Crystal; Symmetry; Functional; Result
Cu2IrO5; C2/c; r²SCAN; formation energy -0.69 eV/atom
ThNi5; P6/mmm; r²SCAN; "shear modulus 71 GPa; Young's modulus 187 GPa"
orthorhombic CuSe(100) slab; -; r²SCAN; work function 5.41 eV
Sn3GeO6; R3; r²SCAN; volume 16.6 Å³/atom
In2AsP(211) slab; I-42d; r²SCAN; surface energy 0.76 J/m2
Ca3Sc2Sn3; P63/mcm; r²SCAN; net magnetic moment 0.03 μB/atom
ThZr2; P6/mmm; r2SCAN+rVV10; net magnetic moment 0.00 μB/atom
BiHgO2Cl; P21/m; r2SCAN+rVV10; "shear modulus 18 GPa; Young's modulus 47 GPa"
TiSn3F12; P-1; r²SCAN; net magnetic moment 0.00 μB/atom
GaAl4Se4S4; F-43m; r2SCAN+rVV10; bulk modulus 62 GPa
VGa2Al; I-4m2; r2SCAN+rVV10; "density 6.35 g/cm³; energy above competing phases 13 meV/atom; cohesive energy 3.97 eV/atom; states at Fermi level 0.15 per eV per atom"
Pt2CuSn4; R-3m; r²SCAN; computed band gap 0.00 eV